Simulation summary

When one impact of a neutral 50 eV Ar atom on reconstructed variant of F-bearing amorphous SiO2 (θ = 0° from the surface normal, impact parameter b = 0.56 Å (F, depth 1.4 Å) and 0.92 Å (Si, depth 2.3 Å), T_slab = 0 K, depth = 0 at the topmost host atom, negative above) is calculated with r²SCAN molecular dynamics (remark: the slab is thin for this impact; one trajectory, not a mean; a learned potential made the glass), the depth of the projectile (at 29.5 fs) is 1.32 Å, the depth of the projectile (at 41.8 fs) is 1.60 Å, the depth of the projectile (at 70.1 fs) is 1.65 Å, the depth of the projectile (at 119.4 fs) is 1.27 Å, the depth of the projectile (at 189.5 fs) is 0.80 Å and the depth of the projectile (at 251.9 fs) is 0.45 Å.
When one impact of a neutral 50 eV Ar atom on bare W(110) surface (incidence angle 55° from the surface normal, impact parameters 1.26 and 1.01 Å to two top-layer W atoms, slab at 0 K, depth measured from the topmost host atom, positive inward) is calculated with r²SCAN molecular dynamics (remark: one trajectory, not a mean), the depth of the projectile (at 26.1 fs) is -1.87 Å, the depth of the projectile (at 30.4 fs) is -1.53 Å, the depth of the projectile (at 40.1 fs) is -1.17 Å, the depth of the projectile (at 46.3 fs) is -1.30 Å, the depth of the projectile (at 50.8 fs) is -1.63 Å and the depth of the projectile (at 65.3 fs) is -3.21 Å.